Computed values

CeIrAl$_{4}$Ga$_{2}$ (space group P4/mmm) (on the lattice of CeIrAl4Si2) was studied in HSE12s, where its calculated band-gap energy equals 0.00 eV. Within TM, ordered Mo$_{0.5}$W$_{0.5}$Si$_{2}$ (space group P4/nmm) (+2% biaxial strain in the (001) plane) is found to have a calculated band-gap energy of 0.00 eV. Within GW (G0W0 from HSE06), C$_{3}$H$_{5}$NTe$_{2}$ (space group P$\bar{1}$) (at 2 GPa) is found to have a calculated band-gap energy of 3.51 eV. Within r2SCAN meta-GGA, Ti$_{3}$VTe$_{6}$ (space group R$\bar{3}$) is found to have a calculated band-gap energy of 0.00 eV. Within HSE06 hybrid DFT, ordered KFeAl$_{0.5}$Ga$_{0.5}$H$_{6}$ (space group C2) (+3% biaxial strain in the (001) plane, other dimensions held) is found to have a calculated band-gap energy of 3.46 eV. Mg$_{2}$CdGeS$_{4}$ (space group Cm) (+3% biaxial strain in the (001) plane) was studied in rev-vdW-DF2, where its calculated band-gap energy equals 0.23 eV. SbPS (space group P4/nmm) (on the lattice of SbPSe) was studied in rev-vdW-DF2, where its calculated band-gap energy equals 0.00 eV. K2NaTa3O9 (space group P-3m1) (-2.4% biaxial strain in the (0001) plane) was studied in vdW-DF, where its calculated band-gap energy equals 2.20 eV.